Relaxed structures from a DFT study of these cases:
- an O vacancy with added 2 H near the interface of amorphous HfO2 on amorphous Al2O3
- an O vacancy near the interface of amorphous HfO2 on amorphous Al2O3

They can include metastable forms and reference structures, such as a clean host or a free molecule. Learned potentials proposed many of the starting structures, and made any amorphous part.

A periodic cell (Al52H2Hf40O157, charge +2), relaxed in r2SCAN:
251
Lattice="11 0 0 0 11 0 0 0 23.3476" pbc="T T T"
Al 3.325 7.154 0.039
O 0.778 4.507 0.141
Hf 0.08 6.546 0.215
Hf 1.208 9.477 0.341
Hf 4.714 2.29 0.442
O 2.439 0.148 0.55
O 9.696 3.092 0.518
O 3.771 5.446 0.547
O 7.155 7.295 0.577
Hf 8.194 1.855 0.823
Hf 4.543 9.992 0.978
O 10.113 8.235 1.143
Hf 8.126 8.95 1.106
O 1.764 7.585 1.196
O 4.449 7.811 1.342
O 7.516 5.007 1.546
O 8.614 10.994 1.477
O 0.985 1.919 1.662
Hf 5.403 5.798 1.809
O 6.345 9.816 1.786
O 5.098 3.748 1.947
O 4.441 1.134 2.005
O 10.259 5.683 2.026
Hf 0.104 3.757 2.125
O 0.939 9.803 2.371
Hf 2.315 0.661 2.728
O 7.093 1.783 2.651
O 3.496 9.918 2.685
O 1.721 4.381 2.961
Hf 2.977 7.978 3.078
Hf 10.774 8.18 3.121
O 8.469 9.035 3.166
Hf 8.465 5.275 3.292
Hf 7.381 10.886 3.341
O 4.02 6.282 3.388
O 9.562 3.489 3.508
O 6.652 6.486 3.455
Hf 5.236 2.59 3.649
O 1.306 7.037 3.71
O 3.419 1.765 4.088
O 9.449 6.947 4.176
O 7.098 4.014 4.319
O 1.169 0.807 4.389
O 8.918 0.55 4.505
Hf 2.553 5.169 4.542
O 4.46 4.187 4.557
Hf 7.485 7.978 4.719
O 6.353 9.78 4.726
O 10.805 9.072 4.925
Hf 8.386 2.52 5.009
O 3.184 8.459 5.002
O 6.403 1.61 5.173
Hf 10.706 0.019 5.443
Hf 5.733 5.592 5.407
O 1.804 3.496 5.476
O 7.77 6.105 5.728
O 5.75 7.593 5.798
Hf 2.51 1.553 5.994
Hf 4.621 9.265 6.025
O 4.078 0.213 6.098
O 1.28 6.043 6.101
Hf 10.431 7.165 6.119
O 10.279 2.05 6.16
O 10.037 5.083 6.179
O 8.582 8.651 6.228
O 3.86 5.752 6.481
O 4.128 2.703 6.722
O 1.337 10.944 6.791
O 8.144 3.172 6.886
Hf 0.679 4.091 6.989
Hf 5.572 1.274 7.133
O 6.198 4.952 7.284
O 0.816 8.209 7.334
Hf 8.318 5.11 7.439
O 9.834 10.659 7.413
O 7.645 0.848 7.58
Hf 2.467 7.002 7.61
Hf 7.861 9.858 7.604
O 5.828 10.121 7.673
O 1.585 2.346 7.818
O 9.5 6.931 7.895
O 3.691 8.662 7.855
Hf 9.394 1.785 8.039
Hf 4.436 4.234 7.997
O 2.15 4.957 8.195
O 10.128 3.814 8.419
Hf 0.565 9.957 8.365
O 5.826 2.712 8.626
O 3.958 0.873 8.766
O 10.932 0.834 9.408
O 8.351 9.294 9.404
Hf 4.274 9.946 9.431
O 8.28 5.461 9.525
O 4.373 5.811 9.473
O 2.047 7.038 9.635
Hf 2.064 1.639 9.674
O 3.466 3.329 9.719
O 2.069 10.397 9.684
Hf 9.368 7.376 9.886
O 10.972 8.656 9.946
O 8.832 2.223 9.97
O 5.803 8.556 10.068
Hf 2.417 5.158 10.25
O 5.838 0.081 10.404
Hf 5.128 2.034 10.381
Hf 9.601 4.098 10.357
O 0.963 3.751 10.47
Hf 4.673 7.139 10.905
O 10.403 5.992 10.99
O 3.501 8.84 11.088
Hf 7.22 9.747 11.111
Hf 10.072 0.994 11.335
O 3.495 1.257 11.254
O 5.574 3.648 11.438
Hf 1.409 8.991 11.404
O 8.428 7.971 11.568
O 1.118 1.49 11.694
H 8.138 4.368 11.805
O 8.182 0.37 11.858
O 3.235 6.028 11.965
O 6.261 6.498 12.011
O 10.103 2.962 12.051
Al 6.604 4.786 12.123
O 10.867 10.178 12.077
Al 0.864 3.263 12.202
H 6.006 2.699 12.613
Al 10.751 6.251 12.71
Al 2.656 1.231 12.802
O 1.066 7.482 12.773
Al 7.523 7.377 13
O 6.78 9.112 13.005
O 6.316 1.889 13.071
O 0.747 4.852 13.071
O 2.039 10.399 13.152
O 2.236 2.963 13.338
Al 8.012 1.316 13.469
O 9.074 6.158 13.471
O 9.819 0.856 13.642
Al 2.726 6.618 13.593
O 4.062 0.671 13.848
Al 0.273 10.712 13.834
O 6.762 4.685 13.881
O 3.499 8.196 13.975
O 8.624 2.846 14.326
Al 8.48 4.588 14.262
Al 3.444 9.988 14.265
O 4.448 5.928 14.437
Al 5.492 1.344 14.649
O 7.079 0.378 14.696
Al 1.552 4.108 14.667
Al 6.833 9.632 14.713
O 0.88 1.22 14.841
O 6.808 7.367 14.769
Al 10.24 2.157 14.914
Al 4.872 7.58 15.03
Al 5.474 4.706 15.109
O 2.009 5.848 15.078
O 10.773 9.685 15.183
O 10.792 3.905 15.288
O 5.134 9.479 15.278
O 5.217 2.986 15.369
O 8.239 9.173 15.69
O 2.861 10.611 15.817
O 8.444 5.284 15.918
Al 2.193 1.281 16.037
O 2.343 3.161 15.991
Al 8.223 7.362 15.999
O 10.018 7.116 16.192
O 9.662 1.25 16.323
Al 9.317 10.45 16.357
Al 10.288 5.242 16.49
Al 0.089 8.511 16.479
O 5.173 0.856 16.586
O 4.341 7.404 16.719
Al 2.305 6.279 16.82
O 5.905 4.953 16.902
Al 4.326 10.294 16.904
Al 5.494 2.502 17.081
O 1.65 7.952 17.138
O 7.247 2.855 17.371
Al 7.651 4.663 17.405
O 0.766 5.528 17.376
O 8.025 0.015 17.64
Al 8.539 1.686 17.583
O 7.375 7.238 17.563
O 10.369 9.735 17.622
O 2.563 1.516 17.738
Al 2.57 3.366 17.764
O 3.233 5.17 17.875
Al 5.636 7.724 17.864
O 9.624 4.384 17.959
O 5.612 9.491 17.987
O 3.067 10.075 18.238
O 4.45 3.151 18.398
Al 4.931 5.026 18.456
Al 2.166 8.677 18.678
Al 7.008 10.215 18.787
O 1.208 3.534 18.933
Al 0.216 5.042 19.05
O 7.658 5.141 19.119
O 9.155 2.083 19.153
O 5.352 6.637 19.2
Al 10.725 10.393 19.234
Al 2.715 0.506 19.274
Al 8.039 6.971 19.33
O 0.89 0.646 19.546
O 9.762 6.89 19.522
Al 8.872 3.862 19.624
O 7.692 8.833 19.599
O 0.718 9.005 19.656
O 1.162 6.267 19.963
O 3.092 7.934 19.952
O 6.728 0.461 20.084
Al 1.031 2.316 20.203
O 5.378 4.459 20.248
O 2.786 2.006 20.283
Al 4.009 3.226 20.391
Al 0.052 7.575 20.447
O 9.472 10.8 20.384
Al 8.297 1.311 20.553
O 10.333 4.239 20.554
O 3.802 10.661 20.576
Al 2.723 6.324 20.795
O 7.89 3.08 20.904
Al 5.73 6.099 21.002
O 3.017 4.543 21.129
O 7.304 6.948 21.072
Al 3.999 8.902 21.165
Al 5.314 0.323 21.268
Al 7.273 8.686 21.309
O 5.106 2.258 21.414
O 5.692 9.381 21.555
Al 6.413 3.498 21.665
O 4.342 6.978 21.737
O 0.5 2.406 21.908
Al 9.579 10.648 22.136
O 0.118 8.104 22.159
O 8.51 1.027 22.32
Al 10.405 3.866 22.355
O 6.362 5.1 22.443
O 1.964 6.35 22.436
O 8.447 9.323 22.456
O 9.47 5.544 22.711
O 3.135 8.962 22.8
Al 2.533 4.557 22.905
O 0.117 10.959 22.89
O 5.197 0.403 23.04
O 2.845 2.791 23.228
Al 1.366 1.535 23.275
O 6.648 2.724 23.31
Al 7.793 5.771 23.274

A periodic cell (Al52H2Hf40O157, charge +2), relaxed in r2SCAN:
251
Lattice="11 0 0 0 11 0 0 0 23.3476" pbc="T T T"
Al 3.31 7.161 0.028
O 0.762 4.513 0.149
Hf 0.06 6.552 0.23
Hf 4.699 2.282 0.435
Hf 1.201 9.492 0.353
O 9.681 3.082 0.522
O 3.76 5.452 0.536
O 2.43 0.159 0.555
O 7.134 7.265 0.617
Hf 8.182 1.84 0.821
Hf 4.532 9.988 0.989
Hf 8.095 8.939 1.105
O 1.753 7.593 1.179
O 10.089 8.237 1.152
O 4.43 7.826 1.333
O 8.603 10.978 1.488
O 7.493 4.979 1.588
O 0.985 1.926 1.674
Hf 5.374 5.804 1.83
O 6.332 9.814 1.809
O 5.079 3.744 1.941
O 4.435 1.133 2.008
O 10.211 5.658 2.026
Hf 0.081 3.76 2.133
O 0.921 9.826 2.378
O 7.095 1.77 2.648
Hf 2.344 0.696 2.741
O 3.475 9.927 2.696
O 1.685 4.393 2.989
Hf 2.927 7.99 3.078
Hf 10.711 8.254 3.145
O 8.463 9.017 3.179
Hf 8.457 5.265 3.328
O 3.951 6.281 3.335
Hf 7.384 10.878 3.367
O 9.558 3.483 3.539
O 6.619 6.454 3.498
Hf 5.278 2.612 3.645
O 1.233 7.105 3.704
O 3.46 1.811 4.105
O 9.452 6.951 4.2
O 7.083 3.969 4.342
O 1.24 0.82 4.426
O 8.961 0.529 4.492
Hf 2.59 5.147 4.539
O 4.502 4.226 4.554
Hf 7.49 7.931 4.734
O 6.365 9.729 4.739
Hf 8.391 2.49 5.02
O 3.22 8.422 5.008
O 10.81 9.098 4.985
O 6.444 1.547 5.151
Hf 10.756 0.06 5.463
O 1.863 3.503 5.506
Hf 5.769 5.539 5.525
O 7.796 6.029 5.718
O 5.758 7.539 5.856
Hf 2.595 1.598 6.033
Hf 4.646 9.253 6.019
O 4.136 0.212 6.061
O 1.403 6.059 6.069
Hf 10.545 7.197 6.135
O 10.296 2.04 6.168
O 10.104 5.129 6.175
O 8.587 8.599 6.244
O 3.886 5.618 6.623
O 1.389 0 6.832
O 4.269 2.751 6.788
O 8.166 3.179 6.883
Hf 0.697 4.148 6.995
Hf 5.626 1.229 7.144
O 6.335 4.994 7.438
O 0.935 8.179 7.366
O 9.88 10.609 7.422
O 7.707 0.816 7.518
Hf 8.43 5.116 7.471
Hf 7.911 9.823 7.599
Hf 2.606 6.931 7.673
O 5.871 10.111 7.671
O 1.647 2.449 7.815
O 9.57 6.952 7.924
O 3.724 8.68 7.873
Hf 9.421 1.771 8.036
Hf 4.701 4.144 8.219
O 10.13 3.792 8.398
O 1.556 5.311 8.437
Hf 0.632 9.925 8.357
O 3.884 0.845 8.651
O 5.913 2.535 8.739
O 4.099 5.922 9.224
O 10.984 0.832 9.362
O 8.376 9.233 9.414
Hf 4.294 10.004 9.407
Hf 2.171 1.66 9.604
O 8.396 5.451 9.575
O 3.372 3.454 9.696
O 2.108 10.37 9.713
Hf 9.389 7.356 9.926
O 10.988 8.636 9.938
O 8.863 2.216 9.966
O 2.278 7.287 9.986
O 5.792 8.527 10.028
O 5.894 0.09 10.336
Hf 2.311 5.159 10.298
Hf 9.694 4.043 10.364
O 0.928 3.669 10.472
Hf 5.415 2.106 10.671
O 5.666 4.089 10.831
Hf 4.466 7.202 10.775
O 10.534 5.98 10.991
Hf 7.196 9.734 11.033
O 3.636 1.408 11.217
O 3.63 9.027 11.21
Hf 10.177 0.886 11.284
Hf 1.528 8.929 11.346
O 1.222 1.403 11.624
O 8.335 7.89 11.649
O 8.249 0.313 11.753
H 8.215 4.582 11.977
O 3.302 5.943 11.995
O 6.042 6.55 12.015
O 10.161 2.851 12.052
Al 6.535 4.84 12.064
O 10.944 10.119 12.072
Al 0.932 3.127 12.191
O 6.408 2.131 12.561
Al 2.731 1.146 12.72
Al 0.02 6.176 12.656
O 1.214 7.454 12.806
Al 7.142 7.568 12.923
O 0.931 4.743 12.984
O 6.616 9.273 12.978
Al 8.061 1.391 13.242
O 2.099 10.421 13.199
O 2.283 2.813 13.364
O 9.823 0.803 13.599
Al 2.839 6.596 13.617
O 4.228 0.627 13.659
O 9.506 6.031 13.668
O 6.71 4.697 13.837
Al 0.306 10.684 13.829
O 3.561 8.211 14.003
Al 5.571 1.643 14.075
O 8.632 2.824 14.214
Al 8.435 4.533 14.175
Al 3.549 10.017 14.264
O 6.983 0.617 14.487
O 4.451 5.931 14.485
H 9.707 6.547 14.509
Al 1.605 4.05 14.638
O 6.824 7.347 14.704
Al 6.751 9.898 14.656
O 0.837 1.182 14.89
Al 10.224 2.109 14.867
O 1.999 5.816 15.05
Al 5.461 4.679 15.117
Al 4.885 7.602 15.075
O 10.849 3.822 15.247
O 10.755 9.673 15.174
O 5.247 2.9 15.302
O 5.167 9.513 15.334
O 8.141 9.334 15.599
O 3.004 10.76 15.777
O 8.456 5.128 15.861
Al 2.171 1.315 16.041
O 2.402 3.172 15.985
O 9.888 7.155 16.028
Al 8.117 7.563 15.988
O 9.597 1.268 16.293
Al 9.318 10.48 16.353
Al 10.24 5.068 16.455
Al 0.044 8.492 16.453
O 4.317 7.399 16.725
Al 2.233 6.257 16.794
O 5.875 4.937 16.874
Al 4.323 10.327 17.001
Al 5.487 2.435 17.085
O 1.598 7.936 17.11
O 5.255 0.774 17.166
O 0.66 5.559 17.331
O 7.224 2.857 17.359
Al 7.628 4.639 17.372
O 7.329 7.258 17.524
Al 8.497 1.679 17.587
O 10.332 9.704 17.608
O 8.026 10.995 17.645
O 2.474 1.536 17.745
Al 2.553 3.369 17.779
O 3.171 5.191 17.864
Al 5.58 7.694 17.893
O 9.594 4.321 17.953
O 5.533 9.415 18.078
O 2.958 10.072 18.208
O 4.408 3.188 18.368
Al 4.883 5.005 18.436
Al 2.112 8.654 18.668
Al 6.925 10.248 18.761
O 1.167 3.564 18.921
Al 0.156 5.068 19.043
O 7.645 5.149 19.078
O 9.128 2.061 19.155
O 5.313 6.589 19.197
Al 10.689 10.386 19.23
Al 2.677 0.509 19.26
Al 8.021 6.978 19.311
O 9.752 6.86 19.476
O 0.848 0.646 19.552
Al 8.835 3.844 19.618
O 7.683 8.854 19.556
O 0.671 8.991 19.647
O 1.141 6.272 19.943
O 3.067 7.933 19.934
O 6.714 0.451 20.108
Al 0.997 2.329 20.188
O 2.754 2.018 20.262
O 5.373 4.435 20.256
Al 3.989 3.223 20.393
Al 0.016 7.563 20.447
O 9.451 10.783 20.395
O 3.774 10.663 20.55
Al 8.278 1.291 20.56
O 10.293 4.242 20.551
Al 2.703 6.325 20.784
O 7.862 3.064 20.898
Al 5.717 6.087 21.002
O 7.273 6.967 21.028
O 2.998 4.545 21.12
Al 3.974 8.906 21.147
Al 5.286 0.317 21.261
Al 7.252 8.707 21.264
O 5.074 2.251 21.426
O 5.665 9.38 21.532
Al 6.392 3.492 21.662
O 4.322 6.976 21.723
O 0.485 2.417 21.905
Al 9.562 10.628 22.143
O 0.07 8.089 22.155
O 8.501 1.015 22.326
Al 10.386 3.87 22.358
O 6.373 5.1 22.437
O 1.942 6.353 22.426
O 8.407 9.313 22.456
O 9.449 5.539 22.722
O 3.116 8.97 22.787
Al 2.516 4.564 22.901
O 0.101 10.957 22.893
O 5.18 0.389 23.038
O 2.83 2.797 23.227
Al 1.351 1.546 23.279
O 6.634 2.717 23.31
Al 7.783 5.735 23.326

A periodic cell (Al52H2Hf40O157, charge +2), relaxed in r2SCAN:
251
Lattice="11 0 0 0 11 0 0 0 23.3476" pbc="T T T"
Al 3.302 7.171 0.033
O 0.756 4.52 0.155
Hf 0.053 6.559 0.233
Hf 4.702 2.298 0.437
Hf 1.194 9.499 0.356
O 9.677 3.087 0.524
O 3.755 5.466 0.545
O 2.428 0.166 0.565
O 7.11 7.274 0.624
Hf 8.182 1.841 0.817
Hf 4.521 10 0.991
Hf 8.083 8.946 1.11
O 1.744 7.601 1.186
O 10.072 8.24 1.158
O 4.419 7.843 1.338
O 8.594 10.977 1.49
O 7.489 4.997 1.586
O 0.983 1.936 1.683
Hf 5.372 5.829 1.833
O 6.318 9.824 1.828
O 5.08 3.766 1.941
O 4.431 1.159 2.018
O 10.21 5.671 2.036
Hf 0.077 3.77 2.136
O 0.919 9.82 2.387
O 7.098 1.78 2.644
O 3.476 9.946 2.705
Hf 2.351 0.718 2.753
O 1.674 4.396 3.006
Hf 2.915 8.01 3.077
Hf 10.702 8.252 3.144
O 8.449 9.018 3.186
Hf 8.441 5.267 3.326
O 3.94 6.3 3.338
Hf 7.373 10.888 3.372
O 9.546 3.486 3.53
O 6.61 6.468 3.505
Hf 5.278 2.638 3.64
O 1.229 7.109 3.711
O 3.461 1.838 4.121
O 9.438 6.951 4.21
O 7.071 3.969 4.336
O 1.244 0.846 4.432
O 8.969 0.532 4.477
Hf 2.577 5.178 4.547
O 4.485 4.24 4.568
Hf 7.482 7.93 4.742
O 6.397 9.744 4.792
Hf 8.386 2.489 5.002
O 3.21 8.444 5.007
O 10.798 9.106 4.981
O 6.441 1.542 5.121
Hf 10.759 0.07 5.452
O 1.869 3.533 5.533
Hf 5.719 5.546 5.568
O 7.764 6.015 5.726
O 5.755 7.556 5.87
O 4.134 0.223 6.049
Hf 4.633 9.261 6.029
Hf 2.606 1.637 6.052
O 10.078 5.119 6.145
O 1.369 6.078 6.069
Hf 10.522 7.198 6.131
O 10.281 2.054 6.157
O 8.604 8.547 6.274
O 3.856 5.703 6.602
O 1.408 0.026 6.823
O 4.288 2.769 6.858
O 8.134 3.176 6.871
Hf 0.675 4.175 7.002
Hf 5.63 1.217 7.108
O 7.723 0.814 7.445
Hf 8.395 5.104 7.433
O 0.892 8.197 7.375
O 9.896 10.612 7.41
O 6.305 5.003 7.475
Hf 7.906 9.83 7.571
Hf 2.592 6.949 7.663
O 5.863 10.125 7.695
O 1.591 2.465 7.826
O 9.556 6.859 7.946
O 3.688 8.712 7.862
Hf 9.416 1.771 8.018
Hf 0.676 9.968 8.346
O 10.074 3.835 8.399
Hf 4.769 4.081 8.394
O 1.481 5.381 8.443
O 3.822 0.819 8.646
O 5.912 2.374 8.779
O 4.091 5.953 9.267
O 10.98 0.835 9.363
O 8.381 9.274 9.385
Hf 4.274 9.993 9.418
Hf 2.187 1.692 9.601
O 8.189 5.446 9.627
O 3.23 3.533 9.662
O 2.116 10.375 9.766
O 8.841 2.209 9.939
Hf 9.498 7.452 9.879
O 0.014 8.71 9.947
O 2.268 7.345 10.003
O 5.78 8.509 10.019
Hf 2.238 5.238 10.299
O 5.851 0.04 10.426
Hf 9.723 4.009 10.388
O 0.854 3.745 10.518
O 5.71 4.088 10.475
Hf 5.543 2.026 10.766
Al 6.987 5.129 10.914
Hf 4.479 7.196 10.85
O 10.483 5.995 10.955
Hf 7.206 9.641 11.066
O 3.689 1.56 11.238
Hf 10.168 0.854 11.28
O 3.651 9.028 11.263
Hf 1.541 8.942 11.396
O 8.433 7.903 11.536
O 1.238 1.447 11.608
H 8.136 4.274 11.746
O 8.212 0.316 11.757
O 6.263 6.461 11.821
O 10.125 2.799 12.032
O 3.253 5.957 12.015
O 10.938 10.133 12.096
Al 0.879 3.168 12.22
Al 2.729 1.211 12.716
O 6.403 2.203 12.676
Al 10.768 6.221 12.708
O 1.092 7.435 12.8
Al 7.453 7.287 12.942
O 6.78 9.061 12.981
O 0.709 4.771 13.058
O 2.091 10.449 13.193
Al 8.085 1.37 13.279
H 6.535 3.757 13.32
O 2.23 2.886 13.373
O 9.055 6.092 13.4
O 4.219 0.626 13.63
O 9.822 0.811 13.618
Al 2.752 6.599 13.626
O 6.683 4.563 13.88
Al 0.301 10.696 13.859
O 3.515 8.196 13.989
Al 5.569 1.559 14.17
O 8.627 2.853 14.219
Al 8.444 4.59 14.224
Al 3.544 10.009 14.249
O 6.992 0.51 14.453
O 4.412 5.901 14.459
Al 6.805 9.756 14.623
Al 1.518 4.089 14.676
O 6.796 7.231 14.71
O 0.828 1.206 14.905
Al 10.206 2.131 14.905
Al 4.893 7.564 15.023
Al 5.389 4.659 15.144
O 1.967 5.83 15.071
O 10.763 9.662 15.188
O 5.209 2.864 15.332
O 10.771 3.873 15.301
O 5.172 9.485 15.265
O 8.168 9.216 15.611
O 3.019 10.778 15.762
O 8.412 5.242 15.882
O 2.356 3.192 15.995
Al 8.165 7.384 15.952
Al 2.169 1.33 16.05
O 9.953 7.114 16.162
O 9.569 1.235 16.284
Al 9.291 10.431 16.357
Al 10.244 5.225 16.48
Al 0.052 8.484 16.481
O 4.314 7.371 16.688
Al 2.27 6.273 16.812
O 5.851 4.91 16.888
Al 4.326 10.322 16.987
O 5.271 0.766 17.141
Al 5.486 2.436 17.117
O 1.619 7.945 17.128
O 7.233 2.864 17.346
Al 7.621 4.663 17.39
O 0.717 5.539 17.366
O 7.337 7.21 17.521
Al 8.481 1.659 17.579
O 10.34 9.716 17.619
O 8.005 10.975 17.631
O 2.489 1.546 17.75
Al 2.538 3.385 17.786
O 3.189 5.185 17.885
Al 5.591 7.665 17.852
O 9.586 4.39 17.956
O 5.531 9.392 18.036
O 2.966 10.082 18.204
O 4.408 3.174 18.398
Al 4.89 4.996 18.464
Al 2.117 8.668 18.68
Al 6.904 10.234 18.747
O 1.167 3.553 18.946
O 9.119 2.065 19.138
Al 0.165 5.058 19.051
O 7.618 5.138 19.106
O 5.314 6.598 19.193
Al 10.691 10.389 19.234
Al 2.682 0.514 19.263
Al 8.006 6.98 19.312
O 9.731 6.883 19.51
O 0.853 0.647 19.556
Al 8.832 3.85 19.615
O 7.657 8.851 19.555
O 0.675 8.997 19.66
O 3.063 7.935 19.942
O 1.126 6.272 19.967
O 6.704 0.448 20.096
Al 1 2.32 20.207
O 2.754 2.008 20.287
O 5.358 4.443 20.269
Al 3.98 3.223 20.404
O 9.449 10.787 20.395
Al 0.009 7.572 20.457
O 3.78 10.66 20.548
Al 8.271 1.29 20.55
O 10.285 4.239 20.557
Al 2.693 6.328 20.791
O 7.857 3.059 20.893
Al 5.711 6.096 21.004
O 7.267 6.972 21.044
O 2.989 4.548 21.131
Al 3.974 8.906 21.153
Al 5.286 0.319 21.267
Al 7.246 8.712 21.267
O 5.075 2.255 21.432
O 5.662 9.387 21.552
Al 6.393 3.498 21.662
O 4.317 6.984 21.73
O 0.483 2.42 21.919
Al 9.557 10.63 22.144
O 0.072 8.106 22.168
O 8.49 1.014 22.322
Al 10.381 3.875 22.361
O 6.366 5.103 22.439
O 1.937 6.36 22.435
O 8.403 9.314 22.46
O 9.444 5.549 22.728
O 3.108 8.979 22.791
Al 2.512 4.574 22.91
O 0.091 10.965 22.904
O 5.177 0.401 23.046
O 2.829 2.808 23.239
Al 1.351 1.554 23.29
O 6.636 2.727 23.312
Al 7.773 5.752 23.319
